crystal; space group; system; functional; remark; result
In-Ga-Zn oxide (amorphous, 2:2:1 metal atomic ratio); -; "In atom (bonded to 7 O; to 6 O without the defect; 2.75 Å from the defect) at interstitial H (charge +1; as a hydroxyl; nearest metals In at 2.5 Å, In at 2.7 Å, In at 2.7 Å, In at 2.7 Å and Zn at 2.7 Å)"; HSE06 on r²SCAN geometries; "such values missed their lab check, which had only other elements; a learned potential made the glass; includes a lasting rearrangement of the glass; the sign means little, as η is near 1"; ¹¹⁵In nuclear quadrupole coupling constant (C_Q) 123 MHz
alpha-quartz silica; P3_221; mercury dopant on a silicon site (Hg(Si)), μ_tot(q = +1) = 1 μB, μ_tot(q = 0) = 0 μB; HISS; "it has rearranged away from the named sites; the same atoms are lower as another defect; such barriers missed their lab check, and real ones can be far lower"; hole capture barrier from Marcus theory (initial charge state 0) 0.00 eV
Al(acac)Cl2 adspecies on the (110) surface of Al/Co-terminated CoAl; -; acac: acetylacetonate; rev-vdW-DF2; -; "longest carbon-carbon bond length in the adsorbate 1.51 angstrom; r(C–O) within the adsorbate 1.41 angstrom; r(Al–O) within the adsorbate 1.86 angstrom; longest aluminum-chlorine bond length in the adsorbate 2.32 angstrom"
Al-for-B substitution in a suspended h-BN monolayer; -; -; rev-vdW-DF2; "the conduction band edge is a weakly bound state; such values missed their lab check"; charge-state transition level (-/0) under the CBM 0.55 eV
the gas-phase dissociation GaMePh → GaPh + CH3; -; -; B2GP-PLYP-D3(BJ)//ωB97X-D3(BJ); not checked against measurements; energy required to break the bond at T = 0 K 1.36 eV
InMe3 adsorbed on Mo(110), with half a layer of O in threefold hollows (2×1); -; adsorbed as the whole molecule, 0.89 per square nanometre; r²SCAN+rVV10; "not checked against measurements; at best metastable, as a reacted form is lower in r2SCAN+rVV10"; adsorbate binding energy E_b (more negative = stronger binding) -1.02 eV
V_O + S near the interface of a-SiO2 on a-InGaZnO4 (model 2); -; 0.5 angstroms inside the InGaZnO4 (amorphous) from interface 1; HISS; "one site in one model; includes a wider rearrangement of the stack; a lower structure may be missing; not checked against measurements"; "dissociation energy for release of a free S atom, defect charge q = +2 in both initial and final states 2.16 eV; E_bind of S (isolated-atom reference, positive = stable against loss of the atom), E_F at mid-gap of amorphous InGaZnO4 2.16 eV"
reaction C2H4* → 2 CH2* on Al-terminated θ-CuAl2(001); -; -; harmonic transition-state theory on rev-vdW-DF2; "this method missed its lab check on barriers; the surface itself rearranges"; "log10(k_f/s⁻¹) at 200 °C -4.4; log10(k_f/s⁻¹) at 300 °C -1.3; log10(k_f/s⁻¹) at 400 °C 0.9; base-10 logarithm of the per-site reverse rate constant in s⁻¹ at 300 °C and unit coverages -7.7; log₁₀ of the surface reaction probability per collision from the gas phase at 300 °C -7.9"
2×1-reconstructed clean Si(001) surface at +3.0% biaxial in-plane strain; -; "reaction Sn (second layer) + Si (top layer) → Sn (top layer) + Si (second layer) (direct exchange between the top two layers; the two bonded atoms swap places directly, with no adatom or vacancy to help), slab model with a 2.51 nm² lateral cell"; r²SCAN+rVV10; not checked against measurements; "energy change of the reaction -0.46 eV; ΔE_r (product at best site found) -0.55 eV"
atomic F adsorbed on Si(100)-(2×1), with one H on each dimer atom; -; coverage 0.85 per nm²; r²SCAN+rVV10; a bond of the surface opens; "vacuum level shift ΔE_vac due to adsorption 0.07 eV; adsorbate magnetic moment, Hirshfeld spin analysis, magnitude 0.01 μ_B"
Y3Ir; Pnma; after r2SCAN structural relaxation, unit cell with c < a < b; r²SCAN + spin-orbit coupling + Boltzmann transport with a constant mean free path; "the same calculation in r2SCAN missed its lab check; a component's sign depends on the scattering that is assumed"; "weak-field ordinary Hall coefficient at 295 K with the magnetic field along the a axis 0.665 ×10⁻¹⁰ m³/C; 295 K ordinary Hall coeff. (low field, B along b, − for electrons, + for holes) 8.57 ×10⁻¹⁰ m³/C; ordinary part of the weak-field Hall coefficient at 295 K for H//c (R_H < 0 if electron-like) -5.10 ×10⁻¹⁰ m³/C; directionally averaged low-field Hall coefficient R_0 at T = 295 K 1.38 ×10⁻¹⁰ m³/C"
O vacancy filled by one H in amorphous In-Ga-Zn oxide, In:Ga:Zn atomic ratio 1:4:1; -; mean over 3 sites with 1 In + 1 Ga + 1 Zn around the site, Fermi level at the conduction band minimum, against ½O2 and ½H2; HSE; "a learned potential made the glass; not checked against measurements; some of its traps are shallow in r2SCAN, and may ionise in a larger cell"; E_f (q = -1) 4.18 eV